Crystal; Space group; System; Method; Remark; Result
Sb34Se37S29 glass; -; -; r2SCAN meta-GGA; -; static dielectric constant 18.405
hexagonal-diamond Ge; -; holes; HSE06 with spin–orbit coupling; -; "Seebeck coefficient at 900 K (doping 1e+18 per cm³) -145 μV/K; Seebeck coefficient at 900 K (doping 1e+19 per cm³) 181 μV/K; Seebeck coefficient at 900 K (doping 1e+20 per cm³) 165 μV/K"
BaSr2O3; P-3m1; Gd on Sr's site, in the growth that favours it most; r2SCAN with HSE06 band edges; further charges may be stable; "formation energy with Fermi level at valence band top (charge +1) -3.66 eV; formation energy with Fermi level at valence band top (charge 0) 0.49 eV"
ZnSnSbAs; Cc; Mn on Sn's site, in the growth that favours it most; r2SCAN+rVV10 with HSE06 band edges; further charges may be stable; formation energy with Fermi level at valence band top (charge -1) 1.19 eV
Ti3MnCo4; R-3m; -; r2SCAN with spin–orbit coupling; -; "magnetic anisotropy constant -0.10 MJ/m³; magnetic anisotropy energy -0.013 meV per magnetic atom"
Al3IrZr2; P6_3/mmc, no. 194; 193Ir Mössbauer spectrum; r2SCAN meta-GGA; -; "quadrupole splitting (Ir) 1.29 mm/s; field gradient Vzz (Ir) 8.36 ×10²¹ V/m²; field gradient's asymmetry (Ir) 0.00"
CuHf2Ge4; Cmcm, no. 63; electrons; r2SCAN with spin–orbit coupling; The undoped crystal's own electrons and holes change the coefficient by 10 μV/K or more up to 10²⁰ per cm³ at 300 K, up to 10²¹ at 600 K and up to 10²¹ at 900 K, and the second set's often at heavier doping and lower temperature too. Those values, of which some even have their sign reversed, hang on the overlap, and on giving electrons and holes the same relaxation time; Seebeck coefficient at 900 K (doping 1e+18 per cm³) 12 μV/K
Ga2Cu2Ca; P4/nmm, no. 129; -; r2SCAN meta-GGA; -; "shear modulus 23.5 GPa; Young's modulus 64.2 GPa; universal anisotropy index 2.3"